Computed values

r2SCAN run on Tl₄Cr₂F₂I₅Cl [C2/m, No. 12] finished: magnetization M = 0.57 μ_B/atom
PBEsol run on Cr5NiS8 [P-1], (100) surface, 10.1 Å film (remark: not the ground state) finished: magnetization M = 0.45 μ_B/atom
HISS run on intermetallic Fe₂Al [I4/mmm, No. 139] finished: magnetization M = 1.81 μ_B/atom
r2SCAN+rVV10 run on intermetallic FePt₂Ni (100) surface [I-4m2, No. 119], d_slab = 3.7 Å finished: magnetization M = 1.26 μ_B/atom
r2SCAN+rVV10 run on La2Co2GeSi [P4mm] finished: magnetization M = 0.17 μ_B/atom
r2SCAN+rVV10 run on CaCoSb2 [P4/nmm], (100) surface, 8.5 Å film finished: magnetization M = 0.49 μ_B/atom
r2SCAN run on intermetallic CoPt₄ (110) surface [I4/m, No. 87], d_slab = 8.6 Å finished: magnetization M = 0.70 μ_B/atom
HISS run on TlMnSbI6 [P312], (11-20) surface, 15.0 Å film finished: magnetization M = 0.56 μ_B/atom
HSEsol run on copper tantalum oxide (CuTa₂O₆) [Imm2, No. 44], (100)-oriented surface, d_slab = 5.7 Å finished: magnetization M = 0.11 μ_B/atom
PBEsol+SOC run on intermetallic FeCo₂ [C2/m, No. 12] finished: magnetization M = 2.00 μ_B/atom
LDA run on intermetallic CoPt₃, film, in (111) orientation,, ≈11 Å thick, Co → Zn substitution at the outermost Co sites finished: magnetization M = 0.39 μ_B/atom
LDA run on intermetallic Zr₂FeIn (110) surface [P4/mmm, No. 123], d_slab = 8.9 Å finished: magnetization M = 0.00 μ_B/atom
PBEsol run on intermetallic Fe₅Co₂Rh [I4/mmm, No. 139] finished: magnetization M = 2.25 μ_B/atom
PBEsol run on cerium cobalt nickel nitride (Ce₂CoNiN) [P4/mmm, No. 123] finished: magnetization M = 0.20 μ_B/atom
HSE06 run on RbGeVCl₆ (11-20) surface [P312, No. 149], d_slab = 13.0 Å finished: magnetization M = 0.22 μ_B/atom
r2SCAN run on intermetallic FeCo₅, film, in (010) orientation,, ≈10 Å thick, Co → Ni substitution at the outermost Co sites finished: magnetization M = 1.67 μ_B/atom
HSE06 run on Eu₂PI [R-3m, No. 166] finished: magnetization M = 3.50 μ_B/atom
vdW-DF2 run on intermetallic Fe₃W [Pm-3m, No. 221] finished: magnetization M = 0.49 μ_B/atom
WC run on LiVF4 [Cmmm] finished: magnetization M = 0.33 μ_B/atom
SCAN+rVV10 run on intermetallic PtNi₃ [C2/m, No. 12] finished: magnetization M = 0.65 μ_B/atom; vs observed: Ni0.75Pt0.25 (alloy): saturation moment per atom 0.44 μB
PBEsol run on intermetallic Fe₆NiPt [P4/mmm, No. 123] finished: magnetization M = 2.10 μ_B/atom
r2SCAN run on barium calcium ruthenium oxide (BaCa₃Ru₄O₁₂) [Pm, No. 6] (remark: doubtful) finished: magnetization M = 0.40 μ_B/atom
PBEsol run on intermetallic MnRh₃Pt [P2₁/m, No. 11] (remark: not the ground state) finished: magnetization M = 0.49 μ_B/atom
PBEsol run on lanthanum gadolinium aluminum fluoride (La₂GdAl₃F₁₈) [Immm, No. 71] finished: magnetization M = 0.29 μ_B/atom